{"formula": "orthorhombic AlCo4GeIn2", "sg": "Pmmm", "case": "+4.5% biaxial strain in the (001) plane, other dimensions held", "xc": "DFT-LDA", "average DOS within approximately ±0.2 eV of the Fermi level [states/eV per atom]": 0.613, "degree of spin polarisation around E_F [%]": 11.59, "highest spin magnetic moment among all atomic sites [μ_B]": 0.704}
{"formula": "cubic Hf3NZn", "sg": "Pm-3m", "xc": "HSE06 hybrid DFT", "average DOS within approximately ±0.2 eV of the Fermi level [states/eV per atom]": 0.410}